| Crystal | Space group | Case | Functional | Mean lattice thermal conductivity at 300 K by the Boltzmann equation in HSE06, with one element's mass changed [W/(m K)] | Lattice thermal conductivity in its best direction at 300 K by the Boltzmann equation in HSE06, with one element's mass changed [W/(m K)] | Lattice thermal conductivity in its worst direction at 300 K by the Boltzmann equation in HSE06, with one element's mass changed [W/(m K)] | Ratio of the best direction's lattice thermal conductivity to the worst's at 300 K by the Boltzmann equation in HSE06, with one element's mass changed | Mean lattice thermal conductivity with one isotope of each element at 300 K by the Boltzmann equation in HSE06, with one element's mass changed [W/(m K)] | Mean width of the phonons, as a share of their frequency, at 300 K by the Boltzmann equation in HSE06, with one element's mass changed [%] |
|---|---|---|---|---|---|---|---|---|---|
| lithium metaborate (LiBO₂) | #122 | temperature: 300, grain: 20, mass of: Li, mass: 1.0 | Boltzmann equation in the hybrid HSE06, with Li's mass set to 1 | 81.18 | 83.93 | 79.81 | 1.05 | 82.62 | 0.49 |
| Sc₂ZnS₄ thiospinel | - | temperature: 300, mass of: Zn, mass: 24.3 | Boltzmann equation in the hybrid HSE06, with Zn's mass set to 24.3 | 10.43 | 10.43 | 10.43 | 1.00 | 10.52 | 1.15 |
| ZnCoAlO4 | Imma | temperature: 300, mass of: Co, mass: 69.7 | Boltzmann equation in the hybrid HSE06, with Co's mass set to 69.7 | 44.78 | 48.98 | 42.42 | 1.15 | 46.37 | 0.53 |